{"formula": "HF-treated Si(111) (starting termination of one H per top Si, uptake of 5.2 HF per nm²)", "case": "recoil ejection of H from the surface, single recoil event of 4.168 eV, H knocked outward at 0° to the surface normal, starting 1.44 Å below the highest atom, 1 H-Si bond to the substrate, 1.15 nm² supercell at 0 K", "xc": "r2SCAN molecular dynamics", "magnetic moment within the H's atomic spheres (at 1.95 fs) [μB]": 0.00, "magnetic moment within the H's atomic spheres (at 4.16 fs) [μB]": 0.00, "magnetic moment within the H's atomic spheres (at 6.98 fs) [μB]": 0.00, "magnetic moment within the H's atomic spheres (at 11.44 fs) [μB]": 0.32, "magnetic moment within the H's atomic spheres (at 20.12 fs) [μB]": 0.36, "magnetic moment within the H's atomic spheres (at 43.15 fs) [μB]": 0.38}
{"formula": "rearranged form of amorphous HfO2 with F, then modified (added HF: 0.8 per nm²)", "case": "recoil ejection of H from the surface, single recoil event of 7.959 eV, H knocked outward at 0° to the surface normal, starting 2.64 Å below the highest atom, 1 H-O bond to the substrate, 1.19 nm² supercell at 0 K", "xc": "r2SCAN molecular dynamics", "remark": "a learned potential made the glass", "magnetic moment within the H's atomic spheres (at 1.39 fs) [μB]": 0.00, "magnetic moment within the H's atomic spheres (at 2.85 fs) [μB]": 0.00, "magnetic moment within the H's atomic spheres (at 4.53 fs) [μB]": 0.00, "magnetic moment within the H's atomic spheres (at 6.55 fs) [μB]": 0.22, "magnetic moment within the H's atomic spheres (at 9.23 fs) [μB]": 0.24, "magnetic moment within the H's atomic spheres (at 12.5 fs) [μB]": 0.20}